Simulation summary

[PET-OMat-S (machine-learned potential)] BaBiCuS2Se [Cmcm]: lowest optical phonon at the zone centre (negative if imaginary) = 24.71 cm⁻¹
[rVV10] C16H6Cl2N4 [P21/c], at 4 GPa: hole mass (harmonic mean over directions) = 1.774 m_e
[DFT-PBEsol] Ge4SPoTe2 [Fmm2]: volume = 26 Å³ per atom
[PET-MAD-S 1.6+D3(BJ) (machine-learned potential)] Be2HgZn2Te5 [I-4m2]: elastic constant C44 = 34.84 GPa, Poisson's ratio (Hill average) = 0.275, longitudinal speed of sound in a polycrystal = 3.762 km/s, transverse speed of sound in a polycrystal = 2.095 km/s, elastic Debye temperature = 232.0 K